First-principles data

## Li2CdSiSe4 in No. 82, uniaxial [100] strain of -2.4%, laterally clamped
HSE06 results
mean NN distance: 2.385 Å
min. Si–1NN distance: 2.272 Å
distance from Si to its farthest first-shell neighbor: 2.274 Å

## NaAgCdSiTe4 in I-4
r²SCAN results
average electron effective mass: 0.15 m_0

## AuCdAs in No. 156
PBEsol results
remark: without LO-TO splitting
ω_max(Γ): 144 cm⁻¹

## KRbRuO2Cl4 in I-4m2
MACE-MPA-0 (machine-learned potential) results
V/N: 29.0 Å3/atom

## MgSc2In3 in P2/m
r2SCAN+D3(BJ)-ATM results
V/N: 21.9 Å3/atom

## Pb4Hg2SnTe7 in R3m
MACE-MPA-0 (machine-learned potential) results
remark: without LO-TO splitting
ω_max(Γ): 130 cm⁻¹

## IrAg7 in No. 225
CHGNet 0.3.0 (machine-learned potential) results
remark: without LO-TO splitting
ω_max(Γ): 175 cm⁻¹

## NbPtSi in No. 129
TPSS results
density of electronic states g(E) within roughly 0.2 eV on either side of the Fermi level: 0.506 states/eV per atom

## V4C3 in No. 12
r²SCAN results
density of electronic states g(E) within roughly 0.2 eV on either side of the Fermi level: 0.553 states/eV per atom

## InGa5P6 in No. 115
HSEsol results
calculated lowest direct band-gap energy E_dir: 2.091 eV

## In4Al2PSb5 in P3m1
PBEsol results
remark: without LO-TO splitting
ω_max(Γ): 321 cm⁻¹

## MgCN2 in No. 166, +2% equibiaxial strain in (11-20), other strain components zero
r²SCAN results
mean NN distance: 1.478 Å
min. Mg–1NN distance: 2.221 Å
distance from Mg to its farthest first-shell neighbor: 2.249 Å

## LiYRhP in F-43m
TM results
average electron effective mass: 0.36 m_0

## CdZn6S7 in No. 160
Stillinger-Weber (force field) results
V/N: 20.4 Å3/atom

## MgZn2O3 in No. 119, biaxial ε_∥ = -2%, (001) plane
PET-OMat-S (machine-learned potential) results
V/N: 12.2 Å3/atom

## CdSiN2 in No. 122
r²SCAN results
remark: without LO-TO splitting
ω_max(Γ): 923 cm⁻¹